Calculated properties

## a free-standing (100) film of 6 cation layers cut from polar orthorhombic (Pca21) ZrO2, polar axis c, 1×2 cell, bare, doped with 1 Al for Zr and 1 F for O per 51 Å² cell, dopants in the outermost cation layer
r2SCAN+rVV10 results
remark: not checked against measurements; the doped film is only metastable
solution energy (taking up corundum and HF and giving off monoclinic ZrO2 and H2O): -1.524 eV per Al
change on doping in the vacuum-level step (face near the dopants minus far face): 0.78 eV

## substrate-free HfO2 film 6 cation layers thick, cut parallel to the (-111) plane of the monoclinic P21/c crystal, 2 H2O adsorbed per face, 2 Al for Hf and 1 O vacancy per 44 Å² cell, dopants in the outermost cation layer
one-shot HSE06 on r2SCAN+rVV10 orbitals and geometries results
remark: not checked against measurements; includes a lasting rearrangement of the host
solution energy (taking up corundum and giving off monoclinic HfO2): 0.347 eV per Al